Computed values

## monoclinic HfO2(-111) hydroxylated to 2.3 OH/nm² at terminal sites and 2.3 OH/nm² at bridging sites, reaction C4H9S* + H* → BuSH at a full inhibitor layer of butanethiol (bound by BuSH + OH* → C4H9S* + H2O; 3.8 per nm²), 1.31 nm² of surface per supercell
transition-state theory on optB88-vdW//r²SCAN+rVV10 results
remark: r2SCAN+rVV10 missed its lab check on layers' densities and losses; the saddle may be that of another motion
activation energy of the forward reaction from the local Arrhenius slope at 250 °C: 0.71 eV
log10 of the forward rate constant in s⁻¹ at 250 °C: 6.3
log k_b (base 10, backward reaction, s⁻¹) at 250 °C: 10.6